DFT results

| formula | symmetry | method | enthalpy of formation [eV atom⁻¹] |
|---|---|---|---|
| ordered In1.5Al0.5NSb | Pmm2 | r²SCAN | -0.01 |